1. EuAg$_{2}$Te$_{2}$ (space group #164): r2SCAN+rVV10 occupied Te 5s band centre relative to the VBM -12.34 eV, Te 5p PDOS per atom integrated over occupied states 4.7, occupied Te 5p band centre relative to the VBM -3.79 eV
2. Mg3Sn5 (space group P4/mmm): r²SCAN Drude plasma energy ħΩ_p 7.84 eV, √⟨v_F²⟩ 11.3 ×10⁵ m/s, bulk resistivity × electron mean free path 9.93 ×10⁻¹⁶ Ω m², minimum plasma frequency 5.70 eV, maximum plasma frequency 8.72 eV, resistivity–mean free path product along the best axis 8.30 ×10⁻¹⁶ Ω m²
3. argentic fluoride (space group #64): r2SCAN+rVV10 shifted to the HSE06 gap static refractive index n(0) 2.13, high-frequency dielectric constant 4.53, n at 589 nm 2.45, Δn(λ → ∞) 0.659, refractive-index anisotropy at 589 nm 1.045, lowest photon energy with direct absorption coefficient α$_{dir}$ ≥ 1 μm⁻¹ 2.75 eV
4. SiSF$_{2}$ (space group #52): r2SCAN+rVV10 shifted to the HSE06 gap refractive index for 589 nm light polarised parallel to the a-axis 1.73, refractive index at 589 nm for light polarized along b 1.73, index of refraction along c at a wavelength of 589 nm 1.62
5. spinel MnFe2O4 (space group Fd-3m): r2SCAN+U compression modulus 172 GPa [lab value: bulk modulus 185 GPa (spinel)]
6. Mn$_{3}$Zr$_{3}$S$_{8}$ (space group #166): r²SCAN NN Mn–S separation 2.37 angstrom, NN Zr–S separation 2.59 angstrom
7. Sr3Ag4Sn2 (space group C2/m): r²SCAN wavelength at the reflectance minimum 720 nm, reflectance R(λ$_{dip}$) 53 %
8. KBaUCl6 (space group P-31c): r2SCAN+U CBM effective mass 9.90 m_0
9. Rh$_{2}$AuIn$_{4}$ (space group #166): r²SCAN L* 83, CIELAB a* -3, b* value 6, C* (CIELAB color) 7
10. Y2HfO5 (space group C2/c): r²SCAN calculated E$_{g}$^dir 5.32 eV, calculated E$_{g}$^SOC 5.15 eV
11. UH2I2 (space group P-3m1): r2SCAN+rVV10 formation energy -0.8 eV/atom
12. SrZn$_{2}$N$_{2}$ (space group #12): r²SCAN energy spacing of the two uppermost valence bands 0.00 eV
13. YNi$_{2}$P$_{2}$ (space group #129): r²SCAN average Bader charge of Y 1.77 e, average Bader charge of Ni -0.13 e, average Bader charge of P -0.76 e
14. CaY3In2 (space group Pmma): r²SCAN average Bader charge of Ca 1.21 e, average Bader charge of Y 1.25 e, average Bader charge of In -2.49 e
15. Cs2TlInI6 (space group R-3): r2SCAN+rVV10 E above hull 28 meV atom⁻¹, cohesive energy E$_{c}$ 2.64 eV/atom, crystal density 4.89 g/cc, E$_{form}$ (SOC) -1.089 eV/atom
16. Hf6AuSb2 (space group P-62m): r²SCAN Hf 5d partial density of states at the Fermi level per eV per Hf atom 0.72, Au 5d partial density of states at the Fermi level per eV per Au atom 0.12, Sb 5s partial density of states at the Fermi level per eV per Sb atom 0.007, Sb 5p partial density of states at the Fermi level per eV per Sb atom 0.062
17. La$_{2}$Pd$_{2}$In (space group #65): r²SCAN In 5s PDOS per atom integrated over occupied states 1.2, band center ε_5s − E$_{F}$ of occupied In states -5.37 eV, In 5p PDOS per atom integrated over occupied states 2.0, band center ε_5p − E$_{F}$ of occupied In states -1.54 eV
18. Ag$_{3}$Zn$_{4}$In (space group #51): r²SCAN zz component of the In electric-field-gradient tensor in its principal axis system 2.31 ×10²¹ V/m², EFG asymmetry parameter η at the In site 0.85, abs(C$_{Q}$) for In 43.0 MHz, max. NQR freq. (In) 6.73 MHz
19. RaBi$_{2}$O$_{6}$ (space group #162): r²SCAN energy spacing of the two uppermost valence bands 0.00 eV
20. MgAu$_{2}$Zn$_{5}$ (space group #71): r²SCAN total DOS at the Fermi energy calculated with SOC 0.28 per eV per atom
21. FeB$_{2}$O$_{4}$ (space group #2): r2SCAN+U average iron spin moment with its induced spin polarisation included 4 Bohr magnetons
22. BaCoZn$_{2}$Ge (space group #123): r²SCAN elastic stiffness constant C$_{11}$ 162 GPa, elastic stiffness constant C$_{12}$ 17.0 GPa, elastic stiffness constant C$_{13}$ 15.8 GPa, elastic stiffness constant C$_{33}$ 180 GPa, elastic stiffness constant C$_{44}$ 23.4 GPa, elastic stiffness constant C$_{66}$ 24.3 GPa
23. YRu$_{6}$P$_{4}$ (space group #187): r²SCAN average Bader charge of Y 1.77 e, average Bader charge of Ru -0.03 e, average Bader charge of P -0.39 e
24. ScHfCu (space group #129): r²SCAN net magnetization 0.17 T, spin polarization of the density of states at the Fermi level -18 %
25. CaNi$_{2}$Fe(PO$_{4}$)$_{3}$ (space group #74): r2SCAN+U modulus of rigidity 65.5 GPa, modulus of elasticity 167 GPa, Poisson's ratio 0.27, crystal density 3.79 g/cc, bulk modulus 121 GPa, elastic anisotropy (universal index) 0.16
26. MoNi$_{6}$Zn (space group #123): r²SCAN abs(C$_{Q}$) for Zn 2.10 MHz, max. NQR freq. (Zn) 0.630 MHz
27. MgTi2Co3 (space group P4/mmm): r²SCAN electronic density of states at the Fermi level N(E$_{F}$) 0.42 per eV per atom
28. olivine manganese(III) orthophosphate: r2SCAN+U shifted to the HSE06 gap lowest photon energy with direct absorption coefficient α$_{dir}$ ≥ 1 μm⁻¹ 2.98 eV, calculated energy difference ΔE (absorption onset minus band gap) 0.01 eV, lowest photon energy with direct absorption coefficient α$_{dir}$ ≥ 10 μm⁻¹ 3.21 eV, α$_{dir}$(589 nm) 0.00 per μm, ideal solar conversion efficiency of a 0.5 micron thick PV cell without phonon-assisted absorption 4.7 %
29. WIr$_{3}$Ga$_{2}$ (space group #123): r²SCAN modulus of rigidity 116 GPa, modulus of elasticity 305 GPa, Poisson's ratio 0.31, crystal density 17.6 g/cc, bulk modulus 272 GPa, elastic anisotropy (universal index) 0.54
30. cerium disulfide (space group #62): r²SCAN Ce 5d PDOS per atom integrated over occupied states 1.8, Ce 4f PDOS per atom integrated over occupied states 1.2, band center ε_4f − E$_{F}$ of occupied Ce states -0.44 eV, S 3p PDOS per atom integrated over occupied states 4.5, band center ε_3p − E$_{F}$ of occupied S states -3.53 eV
31. Sc$_{5}$Ni$_{2}$RhIn$_{2}$ (space group #127): r²SCAN NN Sc–Ni separation 2.55 angstrom, NN Sc–Rh separation 2.78 angstrom, NN Ni–In separation 2.96 angstrom
32. CuMnP$_{2}$S$_{6}$ (space group #5): r2SCAN+rVV10 CB effective mass m$_{n}$* within the layers 1.1 m_0, density-of-states mass of conduction electrons 3.6 m_0, effective conduction band density of states (300 K) 1.7e+20 cm^-3, splitting between the lowest CB and the next like-spin CB 1.57 eV, effective mass (holes) 2.3 m_0, in-plane hole mass 1.9 m_0